First-principles data

SrTiSi3O9 [P-6c2]; DFT-r2SCAN; elastic constant C$_{11}$ 191 GPa; elastic constant C$_{12}$ 66.6 GPa; elastic constant C$_{13}$ 88.3 GPa; elastic constant C$_{33}$ 242 GPa; elastic constant C$_{44}$ 57.8 GPa
orthorhombic Ti$_{4}$TaPd$_{3}$ [Pmmm, orthorhombic]; DFT-r2SCAN; elastic constant C$_{11}$ 198 GPa; elastic constant C$_{12}$ 161 GPa; elastic constant C$_{13}$ 108 GPa; elastic constant C$_{22}$ 207 GPa; elastic constant C$_{23}$ 135 GPa; elastic constant C$_{33}$ 229 GPa
YNi3Al2 [P6/mmm]; DFT-r2SCAN; elastic constant C$_{11}$ 224 GPa; elastic constant C$_{12}$ 80.4 GPa; elastic constant C$_{13}$ 93.4 GPa; elastic constant C$_{33}$ 245 GPa; elastic constant C$_{44}$ 71.9 GPa
hexagonal Hf$_{3}$RhPd$_{2}$Ga$_{3}$ [P$\bar{6}$, hexagonal]; DFT-r2SCAN; elastic constant C$_{11}$ 269 GPa; elastic constant C$_{12}$ 117 GPa; elastic constant C$_{13}$ 121 GPa; elastic constant C$_{33}$ 217 GPa; elastic constant C$_{44}$ 89.9 GPa